Calculated properties

vapor-phase SiCl₂ insertion into a bond of Sn(CH₃)₄ producing Sn(SiCl₂CH₃)(CH₃)₃ was studied in PW6B95-D3(BJ)//ωB97X-D3(BJ), where its ΔHr(T = 298 K) equals -192.3 kJ/mol.
gas-phase protolytic ligand exchange between ReCl₅ and CH₃CH(CH₃)OH forming Re(CH₃CH(CH₃)O)Cl₄ and HCl was studied in PW6B95-D3(BJ)//ωB97X-D3(BJ) (remark: the same calculation in ωB97M-V missed its lab check on transition metals' reaction enthalpies; strong spin-orbit coupling is left out), where its ΔHr(T = 298 K) equals -33.0 kJ/mol.
gas-phase protolytic ligand exchange between Ti(CH₃)Cl₃ and CH₃CH(CH₃)OH forming Ti(CH₃CH(CH₃)O)Cl₃ and CH₄ was studied in CCSD(T)//ωB97X-D3(BJ) (remark: the same calculation in ωB97M-V missed its lab check on transition metals' reaction enthalpies), where its ΔHr(T = 298 K) equals -185.0 kJ/mol.
gas-phase Si(CH₃)₃(N(CH₃)₂) + PH₃ ⟶ CH₃Si(CH₃)₂PH₂ + HN(CH₃)₂ was studied in ωB97M-V//ωB97X-D3(BJ), where its ΔHr(T = 298 K) equals 40.4 kJ/mol, its Gibbs free energy change for the reaction at 100 °C and 1 bar equals 32.3 kJ/mol, its Gibbs free energy change for the reaction at 200 °C and 1 bar equals 29.7 kJ/mol, its Gibbs free energy change for the reaction at 300 °C and 1 bar equals 26.9 kJ/mol and its Gibbs free energy change for the reaction at 400 °C and 1 bar equals 24.2 kJ/mol.
Within PW6B95-D3(BJ)//ωB97X-D3(BJ), the gas-phase oxidative addition Ru(Me-amd)2(CO) + N2H4 → Ru(Me-amd)2(NH2)2(CO) (Me-amd: N,N'-dimethylacetamidinate) (remark: the same calculation in ωB97M-V missed its lab check on transition metals' reaction enthalpies; a species has a lower, rearranged form) is found to have a ΔHr(T = 298 K) of 3.4 kJ/mol.
gas-phase H₂O activation by Mo(CH₂CHCHCH₂)₂ through oxidative addition to yield MoH(CH₂CHCHCH₂)₂(OH) was studied in PW6B95-D3(BJ)//ωB97X-D3(BJ) (remark: the same calculation in ωB97M-V missed its lab check on transition metals' reaction enthalpies), where its ΔHr(T = 298 K) equals -107.8 kJ/mol.
Within CCSD(T)//ωB97X-D3(BJ), the reaction of Nb(NH₂)Cl₄ with NH₃ to form Nb(NH₂)₂Cl₃ and HCl in the gas phase (remark: the same calculation in ωB97M-V missed its lab check on transition metals' reaction enthalpies) is found to have a ΔHr(T = 298 K) of 43.0 kJ/mol.
Within ωB97M-V//ωB97X-D3(BJ), the gas-phase ligand exchange WHCl4 + SiH4 → WH2Cl3 + SiH3Cl (remark: not checked against measurements; a structure keeps a stray imaginary mode; strong spin-orbit coupling is left out) is found to have a ΔHr(T = 298 K) of -15.4 kJ/mol, a Gibbs free energy change for the reaction at 100 °C and 1 bar of -25.6 kJ/mol, a Gibbs free energy change for the reaction at 200 °C and 1 bar of -28.4 kJ/mol, a Gibbs free energy change for the reaction at 300 °C and 1 bar of -31.1 kJ/mol and a Gibbs free energy change for the reaction at 400 °C and 1 bar of -33.9 kJ/mol.
Within CCSD(T)//ωB97X-D3(BJ), the reaction of GeCl₄ with H₂O₂ to form GeCl₃OOH and HCl in the gas phase is found to have a ΔHr(T = 298 K) of 25.0 kJ/mol.
the reaction of SiCl₂(OCH₃)₂ with CH₃OH to form SiCl(OCH₃)₃ and HCl in the gas phase was studied in PW6B95-D3(BJ)//ωB97X-D3(BJ), where its ΔHr(T = 298 K) equals -20.5 kJ/mol.
AlH₂F + SiH₄ → AlH₃ + SiH₃F (gas-phase ligand exchange) was studied in ωB97M-V//ωB97X-D3(BJ) (remark: not checked against measurements), where its ΔHr(T = 298 K) equals 63.9 kJ/mol, its Gibbs free energy change for the reaction at 100 °C and 1 bar equals 63.9 kJ/mol, its Gibbs free energy change for the reaction at 200 °C and 1 bar equals 63.9 kJ/mol, its Gibbs free energy change for the reaction at 300 °C and 1 bar equals 63.9 kJ/mol and its Gibbs free energy change for the reaction at 400 °C and 1 bar equals 63.8 kJ/mol.
Within PBE0-D3(BJ)//ωB97X-D3(BJ), the gas-phase reaction Hf(MeCp)2(CH3)2 + cyclo[NHSiH2NHSiH2] → Hf(NHSiH2NHSiH2(cyclo[C(CH3)CHCHCHCH]))(MeCp)(CH3)2 (second reactant: a molecular model of a silazane ring of two Si; surface modeled: silicon nitride) (remark: not checked against measurements; the new group bends back onto the metal, which a surface may not allow; a structure keeps a stray imaginary mode) is found to have a ΔHr(T = 298 K) of 9.3 kJ/mol.
TaH₂(CH₃)Cl₂ + BH₃ → TaH₃Cl₂ + BH₂CH₃ (gas-phase ligand exchange) was studied in PW6B95-D3(BJ)//ωB97X-D3(BJ) (remark: not checked against measurements), where its ΔHr(T = 298 K) equals -14.6 kJ/mol.
the reaction of SiH₂I₂ with H₂O₂ to form SiH₂IOOH and HI in the gas phase was studied in ωB97M-V//ωB97X-D3(BJ), where its ΔHr(T = 298 K) equals -15.2 kJ/mol, its Gibbs free energy change for the reaction at 100 °C and 1 bar equals -12.0 kJ/mol, its Gibbs free energy change for the reaction at 200 °C and 1 bar equals -11.4 kJ/mol, its Gibbs free energy change for the reaction at 300 °C and 1 bar equals -10.9 kJ/mol and its Gibbs free energy change for the reaction at 400 °C and 1 bar equals -10.5 kJ/mol.
the gas-phase oxidative addition Rh(EtCp)(CO) + HF → RhH(EtCp)F(CO) was studied in PW6B95-D3(BJ)//ωB97X-D3(BJ) (remark: the same calculation in ωB97M-V missed its lab check on transition metals' reaction enthalpies), where its ΔHr(T = 298 K) equals -69.2 kJ/mol.
Within ωB97M-V//ωB97X-D3(BJ), the gas-phase protolysis Ta(CH3)3Cl2 + N2H4 → Ta(NH2NH)(CH3)3Cl + HCl (remark: this method missed its lab check on transition metals' reaction enthalpies) is found to have a ΔHr(T = 298 K) of 11.2 kJ/mol, a Gibbs free energy change for the reaction at 100 °C and 1 bar of 22.5 kJ/mol, a Gibbs free energy change for the reaction at 200 °C and 1 bar of 24.4 kJ/mol, a Gibbs free energy change for the reaction at 300 °C and 1 bar of 25.9 kJ/mol and a Gibbs free energy change for the reaction at 400 °C and 1 bar of 27.2 kJ/mol.
Within CCSD(T)//ωB97X-D3(BJ), the gas-phase protolysis TaH2I3 + H2 → TaH3I2 + HI (remark: the same calculation in ωB97M-V missed its lab check on transition metals' reaction enthalpies) is found to have a ΔHr(T = 298 K) of 143.7 kJ/mol.
the gas-phase protolysis Ta(N(CH3)2)5 + CH3CH(CH3)OH → Ta(CH3CH(CH3)O)(N(CH3)2)4 + HN(CH3)2 was studied in r2SCAN-D4//ωB97X-D3(BJ) (remark: the same calculation in ωB97M-V missed its lab check on transition metals' reaction enthalpies), where its ΔHr(T = 298 K) equals -66.6 kJ/mol.
the gas-phase protolysis Sc(MeCp)3 + N2H4 → Sc(NH2NH)(MeCp)2 + MeCpH (MeCpH: 1-methylcyclopentadiene) was studied in ωB97M-V//ωB97X-D3(BJ) (remark: this method missed its lab check on transition metals' reaction enthalpies), where its ΔHr(T = 298 K) equals -21.1 kJ/mol, its Gibbs free energy change for the reaction at 100 °C and 1 bar equals -27.7 kJ/mol, its Gibbs free energy change for the reaction at 200 °C and 1 bar equals -30.5 kJ/mol, its Gibbs free energy change for the reaction at 300 °C and 1 bar equals -33.4 kJ/mol and its Gibbs free energy change for the reaction at 400 °C and 1 bar equals -36.6 kJ/mol.
the gas-phase protolysis TiCpCl3 + N2H4 → Ti(NH2NH)CpCl2 + HCl was studied in CCSD(T)//ωB97X-D3(BJ) (remark: the same calculation in ωB97M-V missed its lab check on transition metals' reaction enthalpies), where its ΔHr(T = 298 K) equals 9.4 kJ/mol.
the reaction of GeCl₄ with (CH₃)₂NNH₂ to form GeCl₃NHN(CH₃)₂ and HCl in the gas phase was studied in PBE0-D3(BJ)//ωB97X-D3(BJ), where its ΔHr(T = 298 K) equals 32.0 kJ/mol.
Within PW6B95-D3(BJ)//ωB97X-D3(BJ), NiHCl + SiH₄ → NiH₂ + SiH₃Cl (gas-phase ligand exchange) (remark: not checked against measurements; a ground state's spin is unsure) is found to have a ΔHr(T = 298 K) of 64.6 kJ/mol.
Within ωB97M-V//ωB97X-D3(BJ), the gas-phase protolysis TaCp(CO)4 + HI → TaI(CO)4 + CpH (remark: this method missed its lab check on transition metals' reaction enthalpies) is found to have a ΔHr(T = 298 K) of 98.5 kJ/mol, a Gibbs free energy change for the reaction at 100 °C and 1 bar of 90.3 kJ/mol, a Gibbs free energy change for the reaction at 200 °C and 1 bar of 88.0 kJ/mol, a Gibbs free energy change for the reaction at 300 °C and 1 bar of 85.9 kJ/mol and a Gibbs free energy change for the reaction at 400 °C and 1 bar of 83.8 kJ/mol.
Within PBE0-D3(BJ)//ωB97X-D3(BJ), the gas-phase ligand exchange ScBr3 + SiH(CH3)3 → ScHBr2 + SiBr(CH3)3 (remark: not checked against measurements) is found to have a ΔHr(T = 298 K) of 111.3 kJ/mol.
Within PBE0-D3(BJ)//ωB97X-D3(BJ), the gas-phase protolysis MoO2(OH)Cl + H2O → MoO2(OH)2 + HCl (remark: the same calculation in ωB97M-V missed its lab check on transition metals' reaction enthalpies) is found to have a ΔHr(T = 298 K) of 27.6 kJ/mol.
Within ωB97M-V//ωB97X-D3(BJ), the reaction of MoBr₄ with H₂O₂ to form Mo(OOH)Br₃ and HBr in the gas phase (remark: this method missed its lab check on transition metals' reaction enthalpies) is found to have a ΔHr(T = 298 K) of -0.7 kJ/mol, a Gibbs free energy change for the reaction at 100 °C and 1 bar of -0.7 kJ/mol, a Gibbs free energy change for the reaction at 200 °C and 1 bar of -1.3 kJ/mol, a Gibbs free energy change for the reaction at 300 °C and 1 bar of -2.2 kJ/mol and a Gibbs free energy change for the reaction at 400 °C and 1 bar of -3.3 kJ/mol.
Within PW6B95-D3(BJ)//ωB97X-D3(BJ), NiCl₂ + Ga(CH₃)₃ → Ni(CH₃)Cl + Ga(CH₃)₂Cl (gas-phase ligand exchange) (remark: not checked against measurements) is found to have a ΔHr(T = 298 K) of 7.8 kJ/mol.
the gas-phase ligand exchange Cu(P(CH3)3)(acac) + SiH3N(CH3)2 → Cu(N(CH3)2)(P(CH3)3) + SiH3OC(CH3)(CHC(CH3)(O)) (acac: acetylacetonate) was studied in PW6B95-D3(BJ)//ωB97X-D3(BJ) (remark: not checked against measurements), where its ΔHr(T = 298 K) equals 118.2 kJ/mol.
Within ωB97M-V//ωB97X-D3(BJ), SnCl₂ + AlH(CH₃)₂ → SnHCl + Al(CH₃)₂Cl (gas-phase ligand exchange) (remark: not checked against measurements) is found to have a ΔHr(T = 298 K) of -25.9 kJ/mol, a Gibbs free energy change for the reaction at 100 °C and 1 bar of -26.2 kJ/mol, a Gibbs free energy change for the reaction at 200 °C and 1 bar of -26.4 kJ/mol, a Gibbs free energy change for the reaction at 300 °C and 1 bar of -26.5 kJ/mol and a Gibbs free energy change for the reaction at 400 °C and 1 bar of -26.6 kJ/mol.
the gas-phase ligand exchange between Ta(N(CH₃)₂)5 and Si₂H₆ yielding Ta(N(CH₃)₂)4(SiH₃) and SiH₃N(CH₃)₂ was studied in ωB97M-V//ωB97X-D3(BJ) (remark: not checked against measurements), where its ΔHr(T = 298 K) equals 13.4 kJ/mol, its Gibbs free energy change for the reaction at 100 °C and 1 bar equals 1.4 kJ/mol, its Gibbs free energy change for the reaction at 200 °C and 1 bar equals -1.4 kJ/mol, its Gibbs free energy change for the reaction at 300 °C and 1 bar equals -4.1 kJ/mol and its Gibbs free energy change for the reaction at 400 °C and 1 bar equals -6.7 kJ/mol.
Within r2SCAN-D4//ωB97X-D3(BJ), the gas-phase ligand exchange Zr(N(CH3)2)4 + Zn(C2H5)2 → Zr(N(CH3)2)3(C2H5) + Zn(N(CH3)2)(C2H5) (remark: not checked against measurements) is found to have a ΔHr(T = 298 K) of 69.5 kJ/mol.
the reaction of TaH(CH₃O)₄ with H₂ to form TaH₂(CH₃O)₃ and CH₃OH in the gas phase was studied in r2SCAN-D4//ωB97X-D3(BJ) (remark: the same calculation in ωB97M-V missed its lab check on transition metals' reaction enthalpies), where its ΔHr(T = 298 K) equals 149.9 kJ/mol.